Calculated properties

Compound & Symmetry & Theory & Result \\
\hline
rhombohedral MoO$_{3}$Zn & R3c, No. 161 & DFT-PBEsol & DOS within ~0.2 eV of E$_{F}$ 0.537 states/eV per atom \\
D019 SnTi$_{3}$ & P6$_{3}$/mmc, No. 194 & hybrid DFT (HSE06) & DOS within ~0.2 eV of E$_{F}$ 0.797 states/eV per atom \\
trigonal CoFe$_{3}$MnPd & P3m1, No. 156 & hybrid DFT (HSE06) & DOS within ~0.2 eV of E$_{F}$ 0.564 states/eV per atom; spin polarisation near the Fermi level -56.83 %; max. atomic spin moment m$_{s}$ 4.128 Bohr magnetons \\
NaNdTa2O6 & Fm-3m & DFT-PBEsol & DOS within ~0.2 eV of E$_{F}$ 0.921 states/eV per atom; spin polarisation near the Fermi level 80.32 %; max. atomic spin moment m$_{s}$ 3.341 Bohr magnetons \\